Computed values

[hybrid DFT (HSE06)] ordered Cd0.5Hg0.5Te0.75S0.25 [P1], ε_[001] = -3%, uniaxial: longest Te–X distance (X = first-shell neighbor) = 2.848 angstrom, average Poisson strain = 1.191 %